{"compound": "InGaAsSb", "space_group": "P3m1", "system": "constrained to the InGaPSb lattice", "method": "DFT (r2SCAN)", "mean nearest-neighbour (NN) spacing [Å]": 2.573, "⟨d⟩ from the As site to its 4 NNs [Å]": 2.554}
{"compound": "WNiP", "space_group": "P-62m", "system": "-3.6% uniaxial strain along [0001], other dimensions held", "method": "DFT (r2SCAN)", "mean nearest-neighbour (NN) spacing [Å]": 2.285, "shortest W–neighbor distance in the first coordination shell [Å]": 2.398, "d_max from W to its first coordination shell [Å]": 3.021}
{"compound": "Si2CGe", "space_group": "Pmc2_1", "system": "(100) plane strained biaxially by -1.5%, remaining dimensions unchanged", "method": "DFT (r2SCAN)", "mean nearest-neighbour (NN) spacing [Å]": 2.017, "shortest C–neighbor distance in the first coordination shell [Å]": 1.895, "d_max from C to its first coordination shell [Å]": 1.979}
{"compound": "Mn2Ru5Co", "space_group": "P3m1", "system": "on the lattice of Mn2Fe5Co", "method": "DFT (r2SCAN)", "mean nearest-neighbour (NN) spacing [Å]": 2.333, "⟨d⟩ from the Ru site to its 12 NNs [Å]": 2.445}
{"compound": "Sc8Ru6CoRh", "space_group": "Cmmm", "system": "+4.5% strain along [010], no Poisson relaxation", "method": "DFT (r2SCAN)", "mean nearest-neighbour (NN) spacing [Å]": 2.796, "shortest Ru–neighbor distance in the first coordination shell [Å]": 2.790, "d_max from Ru to its first coordination shell [Å]": 2.813}
{"compound": "H5NCl2", "space_group": "Imm2", "system": "[010], [001] shear strain component = +3.6%", "method": "HSE06+D3", "mean nearest-neighbour (NN) spacing [Å]": 1.218, "shortest N–neighbor distance in the first coordination shell [Å]": 1.026, "d_max from N to its first coordination shell [Å]": 1.032}
{"compound": "RbTlHg2Sb2", "space_group": "P-3m1", "system": "on the lattice of CsTlHg2Sb2", "method": "DFT (PBEsol)", "mean nearest-neighbour (NN) spacing [Å]": 3.116, "⟨d⟩ from the Rb site to its 12 NNs [Å]": 3.970}
{"compound": "Tl2VSCl5", "space_group": "I4mm", "system": "(001) plane strained biaxially by +3%, remaining dimensions unchanged", "method": "hybrid DFT (HSE06)", "mean nearest-neighbour (NN) spacing [Å]": 2.547, "shortest Cl–neighbor distance in the first coordination shell [Å]": 2.307, "d_max from Cl to its first coordination shell [Å]": 2.538}
{"compound": "Co5Fe", "space_group": "Cmmm", "system": "constrained to the Cu5Fe lattice", "method": "DFT (r2SCAN)", "mean nearest-neighbour (NN) spacing [Å]": 2.502, "⟨d⟩ from the Co site to its 12 NNs [Å]": 2.543}
{"compound": "La2Cu2AlGa5", "space_group": "Amm2", "system": "+2.4% strain along [001], no Poisson relaxation", "method": "DFT (r2SCAN)", "mean nearest-neighbour (NN) spacing [Å]": 2.614, "shortest Al–neighbor distance in the first coordination shell [Å]": 2.461, "d_max from Al to its first coordination shell [Å]": 2.686}
{"compound": "K2NaGeOF5", "space_group": "I4mm", "system": "(110) plane strained biaxially by +2.25%, remaining dimensions unchanged", "method": "hybrid DFT (HSE06)", "mean nearest-neighbour (NN) spacing [Å]": 2.092, "shortest K–neighbor distance in the first coordination shell [Å]": 2.938, "d_max from K to its first coordination shell [Å]": 3.071}
{"compound": "C14H14N4O4", "space_group": "P-1", "system": "+4.5% biaxial strain in the (100) plane, other dimensions held", "method": "HSE06+D3", "mean nearest-neighbour (NN) spacing [Å]": 1.132, "shortest N–neighbor distance in the first coordination shell [Å]": 1.246, "d_max from N to its first coordination shell [Å]": 1.421}
{"compound": "Pd5Co2SiGe3", "space_group": "P3m1", "system": "constrained to the Ni5Co2SiGe3 lattice", "method": "DFT (PBEsol)", "mean nearest-neighbour (NN) spacing [Å]": 2.312, "average first-shell bond length around the Pd site [Å]": 2.530}
{"compound": "TaNbInB", "space_group": "P-3m1", "system": "constrained to the TaNbInC lattice", "method": "DFT (PBEsol)", "mean nearest-neighbour (NN) spacing [Å]": 2.390, "⟨d⟩ from the B site to its 6 NNs [Å]": 2.199}
{"compound": "1T-palladium ditelluride", "system": "(10-10) plane strained biaxially by +3%, remaining dimensions unchanged", "method": "DFT (r2SCAN)", "mean nearest-neighbour (NN) spacing [Å]": 2.728, "shortest Pd–neighbor distance in the first coordination shell [Å]": 2.728, "d_max from Pd to its first coordination shell [Å]": 2.743}
{"compound": "Sr2AgO2I", "space_group": "R-3m", "system": "constrained to the Sr2AgO2Br lattice", "method": "DFT (r2SCAN)", "mean nearest-neighbour (NN) spacing [Å]": 2.357, "⟨d⟩ from the I site to its 6 NNs [Å]": 3.344}
{"compound": "FeMnCo2Pt8", "space_group": "P-31m", "system": "constrained to the FeMnCo2Ni8 lattice", "method": "DFT (r2SCAN)", "mean nearest-neighbour (NN) spacing [Å]": 2.426, "⟨d⟩ from the Pt site to its 12 NNs [Å]": 2.498}
{"compound": "Al2GeSe", "space_group": "I-42d", "system": "(001) plane strained biaxially by -2.4%, remaining dimensions unchanged", "method": "hybrid DFT (HSE06)", "mean nearest-neighbour (NN) spacing [Å]": 2.426, "shortest Ge–neighbor distance in the first coordination shell [Å]": 2.401, "d_max from Ge to its first coordination shell [Å]": 2.401}
{"compound": "NiMoO4 (nickel(II) molybdate)", "space_group": "Cmcm", "system": "↑↑↓↓ spin order", "method": "DFT (PBEsol)", "mean nearest-neighbour (NN) spacing [Å]": 1.807}
{"compound": "NaIn2LaP2", "space_group": "P-3m1", "system": "constrained to the NaLi2LaP2 lattice", "method": "DFT (r2SCAN)", "mean nearest-neighbour (NN) spacing [Å]": 2.670, "⟨d⟩ from the In site to its 7 NNs [Å]": 2.816}
{"compound": "Ir5Ni4", "space_group": "I4/mmm", "system": "on the lattice of Co5Ni4", "method": "DFT (r2SCAN)", "mean nearest-neighbour (NN) spacing [Å]": 2.403, "⟨d⟩ from the Ir site to its 12 NNs [Å]": 2.479}
{"compound": "CdHg4SeTe4", "space_group": "Imm2", "system": "(001) plane strained biaxially by -3%, remaining dimensions unchanged", "method": "DFT (r2SCAN)", "mean nearest-neighbour (NN) spacing [Å]": 2.712, "shortest Cd–neighbor distance in the first coordination shell [Å]": 2.632, "d_max from Cd to its first coordination shell [Å]": 2.796}
{"compound": "D1a MoNi4", "system": "+1.5% strain along [110], no Poisson relaxation", "method": "DFT (r2SCAN)", "mean nearest-neighbour (NN) spacing [Å]": 2.513, "shortest Mo–neighbor distance in the first coordination shell [Å]": 2.522, "d_max from Mo to its first coordination shell [Å]": 2.573}
{"compound": "NiSe2 (nickel diselenide)", "space_group": "C2/m", "system": "(001) plane strained biaxially by +3.6%, remaining dimensions unchanged", "method": "DFT (r2SCAN)", "mean nearest-neighbour (NN) spacing [Å]": 2.446, "shortest Ni–neighbor distance in the first coordination shell [Å]": 2.428, "d_max from Ni to its first coordination shell [Å]": 2.594}
{"compound": "Ca2Si3O8", "space_group": "C2/m", "system": "constrained to the Ca2Ge3O8 lattice", "method": "hybrid DFT (HSE06)", "mean nearest-neighbour (NN) spacing [Å]": 1.880, "⟨d⟩ from the Si site to its 6 NNs [Å]": 1.868}
{"compound": "CuAlS2 (copper aluminium disulphide)", "space_group": "P4_2/m", "system": "constrained to the CuAlSe2 lattice", "method": "DFT (r2SCAN)", "mean nearest-neighbour (NN) spacing [Å]": 2.183, "⟨d⟩ from the S site to its 3 NNs [Å]": 2.245}
{"compound": "TaV7", "space_group": "I4/mmm", "system": "[001], [100] shear strain component = +4.5%", "method": "DFT (r2SCAN)", "mean nearest-neighbour (NN) spacing [Å]": 2.545, "shortest V–neighbor distance in the first coordination shell [Å]": 2.519, "d_max from V to its first coordination shell [Å]": 3.165}
{"compound": "CrCo", "space_group": "Pm-3m", "system": "constrained to the CrAl lattice", "method": "DFT (PBEsol)", "mean nearest-neighbour (NN) spacing [Å]": 2.612, "⟨d⟩ from the Co site to its 8 NNs [Å]": 2.612}
{"compound": "Eu2O3", "space_group": "P-3m1", "system": "on the lattice of Lu2O3", "method": "DFT (PBEsol)", "mean nearest-neighbour (NN) spacing [Å]": 2.227, "⟨d⟩ from the Eu site to its 7 NNs [Å]": 2.316}
{"compound": "CoNi3GeSi3", "space_group": "Pm", "system": "constrained to the CoPt3GeSi3 lattice", "method": "DFT (r2SCAN)", "mean nearest-neighbour (NN) spacing [Å]": 2.368, "⟨d⟩ from the Ni site to its 10 NNs [Å]": 2.649}
{"compound": "TaTiMo5Pd", "space_group": "Immm", "system": "on the lattice of TaTiNb5Pd", "method": "DFT (r2SCAN)", "mean nearest-neighbour (NN) spacing [Å]": 2.824, "⟨d⟩ from the Mo site to its 8 NNs [Å]": 2.824}
{"compound": "CdGe5O6", "system": "2D form", "method": "DFT (r2SCAN)", "mean nearest-neighbour (NN) spacing [Å]": 1.964, "thickness between the outermost atoms [Å]": 2.057, "cell length a [Å]": 4.158, "unit-cell parameter b [Å]": 9.306, "⟨d⟩ from the Ge site to its 4 NNs [Å]": 2.081}